DFT results

HSE06 without dispersion (on r2SCAN+rVV10's structures) run on 1T-TaSe2, scheme: MBD-FI, parts: layers finished: exfoliation energy E_exf at the HSE06 level with no vdW term = 2.5 meV/Å^2